Calculated properties

When the (110) surface of Zr2Al3 (P4/m) (14.0 Å film) is calculated with DFT-PBEsol, the DOS near EF (about ±0.2 eV) is 0.683 states/eV per atom.